Simulation summary

1. hexagonal GdFe4B (space group P6/mmm, hexagonal): r2SCAN B0 146 GPa
2. NaRu2Ga2C (space group P4/mmm): r2SCAN B0 133 GPa
3. CeZrIn6 (space group P4/mmm): r2SCAN+rVV10 B0 72 GPa
4. rhombohedral Y3ZrN4 (space group R-3m, rhombohedral): r2SCAN+rVV10 B0 196 GPa
5. orthorhombic PtGaO4 (space group Cmmm, orthorhombic): r2SCAN B0 214 GPa
6. CaLa2Bi2 (space group I4/mmm): r2SCAN B0 46 GPa
7. orthorhombic HfCoGe2 (space group Pbam, orthorhombic): r2SCAN B0 149 GPa
8. orthorhombic Ta4NbMo3 (space group Pmmm, orthorhombic): r2SCAN B0 224 GPa
9. hexagonal TiAs (space group P63/mmc, hexagonal): r2SCAN+rVV10 B0 131 GPa
10. triclinic Ba7Sr8YO2(O2)15 (space group P1, triclinic): r2SCAN B0 76 GPa
11. tetragonal EuPd2Si2 (space group I4/mmm, tetragonal): r2SCAN B0 115 GPa
12. monoclinic Li5Ni2Fe5O12 (space group Cm, monoclinic): r2SCAN+U B0 155 GPa